## aluminum substituted on the hafnium site at the 180° domain wall on (010) in ferroelectric Pca2_1 Hf0.5Zr0.5O2, with the tetragonal pattern kept and the polar layers in register, cations ordered in planes that alternate along c, at -1% biaxial strain across the polar axis, charge -1, defect at (0, 0, 0) of the non-polar parent's cell, one defect per 53 Å² of wall
r2SCAN on r2SCAN+rVV10 geometries results
remark: not checked against measurements; the wall slides freely from some places; the wall is held partway through a step, so it depends on the defects' spacing; uncorrected for its images' field, which can attract the wall
binding energy to the wall (positive if they attract): 0.352 eV

## proton bound to O at the head-to-tail 90° domain wall on (011) in polar orthorhombic (Pca21) Hf0.5Zr0.5O2, a twin that exchanges b and c, by the operation (a,c,b), cations ordered in planes that alternate along a, charge +1, defect at (0.25, 0.75, 0.75) of the non-polar parent's cell, 3-fold O site, one defect per 75 Å² of wall
PBEsol on r2SCAN+rVV10 geometries results
remark: not checked against measurements; the periodic cell distorts the wall's potential step; the wall slides freely from some places; the wall is held partway through a step, so it depends on the defects' spacing; uncorrected for its images' field, which can attract the wall
binding energy to the wall (positive if they attract): 0.278 eV

## yttrium substituted for titanium at the head-to-tail 90° (101) domain boundary in tetragonal PbTiO3, charge -1, defect at (0.5, 0.5, 0.5) of the non-polar parent's cell, one defect per 89 Å² of wall
PBEsol on r2SCAN+rVV10 geometries results
remark: not checked against measurements; the periodic cell distorts the wall's potential step; uncorrected for its images' field, which can attract the wall
binding energy to the wall (positive if they attract): 0.116 eV
size of its energy difference between the two domains: 0.001 eV

## gallium substituted for titanium at the head-to-tail 90° (101) domain boundary in tetragonal PbTiO3, charge -1, defect at (0.5, 0.5, 0.5) of the non-polar parent's cell, one defect per 89 Å² of wall
PBEsol on r2SCAN+rVV10 geometries results
remark: not checked against measurements; the periodic cell distorts the wall's potential step; uncorrected for its images' field, which can attract the wall
binding energy to the wall (positive if they attract): 0.075 eV
size of its energy difference between the two domains: 0.001 eV